- CdInAlSe3Te [P1], +1.2% uniaxial strain along [100]: DFT (PBEsol) lowest optical phonon frequency at Γ (imaginary shown as negative) 53.63 1/cm
- TaPt3 [Pm-3m]: LDA (VWN) calculated bandgap energy 0.00 eV
- Mg₃CdTeS₃ [R3m], -1% uniaxial strain parallel to [112̄0]: MS2 calculated bandgap energy 1.97 eV
- barium lithium copper silicide BaLiCuSi [R3m]: r2SCAN+SOC average volume per atom 22.2 Å³ per atom
- intermetallic BaZn [Cmcm]: HSE06 hybrid DFT DOS within ~0.2 eV of E_F 0.667 states/eV per atom, avg. Fermi velocity v_F 3.345 10⁵ m/s
- chromium molybdenum tungsten boride Cr₃Mo₂WB₆ [C2]: DFT (PBEsol) E_form -0.52 eV per atom
- potassium scandium bismuth telluride K₂ScBiTe₄ [P2/m]: DFT (PBEsol) static dielectric constant κ 20.0
- Al₃GaSi₂O₁₀ [Pnn2]: r2SCAN meta-GGA (remark: doubtful) direction-averaged hole mass m_h (harmonic mean) 3.964 mₑ
- intermetallic Ru₂Al₃ [P3̄m1]: r2SCAN+D3(BJ) E_form -0.48 eV per atom
- In₃BP₄ [P4̄m2]: DFT (PBEsol) (remark: without LO-TO splitting) highest-frequency Γ mode without LO–TO splitting 580 1/cm
- SnAs₄Se₇ [P3̄m1]: r2SCAN meta-GGA (remark: doubtful: it includes the strain energy of another functional's geometry) E_form -0.12 eV per atom
- intermetallic V₂W₃ [R3̄m]: DFT (PBEsol) (remark: without LO-TO splitting) highest-frequency Γ mode without LO–TO splitting 286 1/cm